formula  symmetry  case  functional  remark  result
Ca3Mg2Al  P4/mmm  (110) surface, 8.1 Å film  r2SCAN  -  density of states within about 0.2 eV of the Fermi level 0.807 states/eV per atom
SrSe3  P-421m  -  B3LYP  -  onset of strong absorption (10 per μm) 3.161 eV; reflectance at 589 nm 23.78 %; refractive index at 589 nm 2.904; extinction coefficient at 589 nm 0.000; refractive index at 193 nm 2.096; extinction coefficient at 193 nm 1.504
Ca4IrCu  C2/c  (001) surface, film 8.0 angstroms in thickness  r2SCAN  -  density of states within about 0.2 eV of the Fermi level 0.726 states/eV per atom
OsSbTe  P21/c  -  HSE06  doubtful: it includes the strain energy of another functional's geometry  energy of formation -0.26 eV per atom